According to scalar-relativistic LDA, an isolated pair of neutral O and Ne atoms (lowest electronic state found, relative to the separate atoms) (remark: not checked against measurements) has an interaction energy at a separation of 1.3 Å of 3.494 eV, an interaction energy at a separation of 1.4 Å of 2.659 eV, an interaction energy at a separation of 1.5 Å of 2.246 eV, an interaction energy at a separation of 1.6 Å of 1.422 eV, an interaction energy at a separation of 1.8 Å of 0.455 eV and an interaction energy at a separation of 2 Å of 0.100 eV. At the DFT-LDA level, CaTiO3 (perovskite, 8 f.u. cell, 2 La in place of Ca, 2 Ga in place of Ti) (single SQS, zero stress, space group Pm, pseudocubic axes a ≤ b ≤ c) (remark: the same calculation in PBEsol on the r2SCAN+rVV10 structure missed its lab check) shows a high-frequency dielectric constant along a of 5.83, a b-axis optical permittivity of 5.83 and an optical-frequency dielectric constant for E ∥ c of 5.70. According to r²SCAN+rVV10, the polar Pca2₁ phase of Hf0.5Zr0.5O2 with 3.12 cat.% Ge (stress-free, one Zr16Hf15GeO64 SQS, homogeneous ferroelectric reversal along the tetragonal-mediated path) has an average anion displacement relative to the cations of 0.533 Å and a mean effective charge of an anion over its switching displacement of -1.95 e. According to ωB97M-V//ωB97X-D3(BJ), the reaction GeFCl⁺(g) → GeCl⁺(g) + F(g) (remark: not checked against measurements) has a ΔE of dissociation at 0 K of 2.02 eV. At the r²SCAN+rVV10 level, a single Na atom on unsupported monolayer hexagonal BN with a six-atom ring hole passivated by 6 H, one per rim atom (remark: this method missed its lab check) shows a depth of the deepest binding site below the free-atom energy (positive if bound) of 0.17 eV, an energy at the top of the pass-through barrier, relative to the atom far from the sheet of 0.95 eV, a most favourable site energy per Na atom relative to bulk Na of 0.96 eV, a transition-state energy for passing through the sheet, relative to bulk Na of 2.08 eV, an energy of the lowest-energy site referenced to the adatom on the pristine sheet of -0.03 eV and a transition-state energy for passing through the sheet, relative to an adatom on the pristine sheet of 1.09 eV. According to RPBE//r²SCAN+rVV10, the reaction H2(g) + CH3* → H* + CH4(g) (exchange with a surface group; the molecule's H atom bonds to the surface group's C atom, and the rest of the molecule stays on the surface) at a surface Ga atom at the trench's edge on β2(2×4) reconstruction of otherwise bare GaAs(001) (neighbouring As atom carrying H, lateral cell area 2.55 nm²) (remark: not checked against measurements) has an E_ads of the unreacted molecule (negative = bound) of 0.06 eV, an energy change on going from the separated reactants to the separated products of -0.45 eV, an E(adsorbed products) − E(separated reactants), before desorption of -0.30 eV and a product desorption energy of -0.15 eV. According to scalar-relativistic r²SCAN, the H + Mn system (two neutral atoms in free space) (putative electronic ground state) has a HOMO energy at 0.05 Å of -4.20 eV, a HOMO energy at 0.07 Å of -4.23 eV, a HOMO energy at 0.1 Å of -4.33 eV, a HOMO energy at 0.125 Å of -4.45 eV, a HOMO energy at 0.15 Å of -4.58 eV and a HOMO energy at 0.2 Å of -4.68 eV. According to HSE06 on r²SCAN geometries, an O atom (bonded to 3 Ga; 2.19 Å from the defect) at an O vacancy holding two H (charge +2; as one H on metal and a hydroxyl; the missing O was bonded to 2 In and 2 Ga; nearest metals Ga at 1.8 Å, In at 2.0 Å, Ga at 2.4 Å, In at 2.6 Å and In at 3.7 Å) in InGaZnO4 (amorphous, quench rate = 270 K/ps) (remark: such values missed their lab check; a learned potential made the glass) has a nuclear quadrupole coupling constant C_Q of ¹⁷O of 5.94 MHz.